DFT results

crystal	space group	theory	net moment per magnetic atom with spins free to turn [μB]
CsTl2Fe3O6	P321	r2SCAN+rVV10	0.00
CaCu3HfTc3O12	P2_1/m	r2SCAN+U	0.33
FeMoO3	P-1	r2SCAN+U	0.00
LaO(O2)	Cmcm	r2SCAN	0.00
Zn3Mn5O8	Pmc2_1	r2SCAN+U	0.00
CuFe2GeC2O4F12	P-1	r2SCAN+rVV10	0.33
rock-salt manganese(II) oxide	Fm-3m	r2SCAN+U	0.00
monoclinic wolframite-type CuWO4	P2/c	r2SCAN+U	0.00